DFT results

compound; space group; system; method; remark; result
xenotime-type ScAsO4; -; O self-interstitial (O_i); r2SCAN with HSE06 band edges; further charges may be stable; "unpaired electrons (charge +3) 1; unpaired electrons (charge +2) 2; unpaired electrons (charge +1) 1; unpaired electrons (charge 0) 0.00; unpaired electrons (charge -2) 0.00"
CuAu-ordered Ga0.5Al0.5As; #115; missing Al atom (v_Al); r2SCAN with HSE06 band edges; further charges may be stable; "unpaired electrons (charge +1) 0.00; unpaired electrons (charge -1) 2; unpaired electrons (charge -2) 1; unpaired electrons (charge -3) 0.00"